Computed values

DFT-r2SCAN gives ZrPtGa (space group P63/mmc, #194) (remark: without LO-TO splitting) a highest-frequency Γ mode without LO–TO splitting of 257 cm-1. DFT-PBEsol gives Cs3Li2Cl5 (space group Imm2, #44) (remark: without LO-TO splitting) a highest-frequency Γ mode without LO–TO splitting of 401 cm-1. MACE-MPA-0 (machine-learned potential) predicts that NaLi2YAs2 (space group P-3m1, #164) (remark: without LO-TO splitting) has a highest-frequency Γ mode without LO–TO splitting of 401 cm-1. PET-OMat-S (machine-learned potential) predicts that Mg3Mn3Se4Te2 (space group P3m1, #156) (on the lattice of Mg3Zn3Se4Te2) (remark: without LO-TO splitting) has a highest-frequency Γ mode without LO–TO splitting of 297 cm-1.